{"compound": "NaSmS2", "space_group": "R-3m", "system": "at 300 K", "method": "r²SCAN", "cubic anharmonic force as a percentage of the harmonic force at classical thermal displacements": 20, "100 × τ_4ph⁻¹/τ_total⁻¹ for heat-carrying modes": 10, "100 × κ_C/(κ_P + κ_C)": 2}
{"compound": "germanium disulfide", "space_group": "Ibam", "system": "at 600 K", "method": "r²SCAN+rVV10", "cubic anharmonic force as a percentage of the harmonic force at classical thermal displacements": 22, "100 × τ_4ph⁻¹/τ_total⁻¹ for heat-carrying modes": 31, "100 × κ_C/(κ_P + κ_C)": 5}
{"compound": "BaSrCa2Sb2O", "space_group": "I4mm", "system": "at 600 K", "method": "r²SCAN+rVV10", "cubic anharmonic force as a percentage of the harmonic force at classical thermal displacements": 22, "100 × τ_4ph⁻¹/τ_total⁻¹ for heat-carrying modes": 14, "100 × κ_C/(κ_P + κ_C)": 8}
{"compound": "magnesium silicon phosphide", "space_group": "Pna21", "system": "at 300 K", "method": "r²SCAN", "cubic anharmonic force as a percentage of the harmonic force at classical thermal displacements": 17, "100 × τ_4ph⁻¹/τ_total⁻¹ for heat-carrying modes": 7, "100 × κ_C/(κ_P + κ_C)": 1}
{"compound": "CoNi7Si8", "space_group": "P-1", "system": "at 300 K", "method": "r²SCAN", "cubic anharmonic force as a percentage of the harmonic force at classical thermal displacements": 17, "100 × τ_4ph⁻¹/τ_total⁻¹ for heat-carrying modes": 2}
{"compound": "Ni4GeSi3", "space_group": "P21/m", "system": "at 600 K", "method": "r²SCAN", "cubic anharmonic force as a percentage of the harmonic force at classical thermal displacements": 25, "100 × τ_4ph⁻¹/τ_total⁻¹ for heat-carrying modes": 6, "100 × κ_C/(κ_P + κ_C)": 10}
{"compound": "barium tetragermanate-type BaSi4O9", "space_group": "P321", "system": "at 300 K", "method": "r²SCAN", "cubic anharmonic force as a percentage of the harmonic force at classical thermal displacements": 12, "100 × τ_4ph⁻¹/τ_total⁻¹ for heat-carrying modes": 6, "100 × κ_C/(κ_P + κ_C)": 10}
{"compound": "Sr2AlVO5", "space_group": "Ima2", "system": "at 300 K", "method": "r²SCAN+U", "cubic anharmonic force as a percentage of the harmonic force at classical thermal displacements": 15, "100 × τ_4ph⁻¹/τ_total⁻¹ for heat-carrying modes": 6, "100 × κ_C/(κ_P + κ_C)": 10}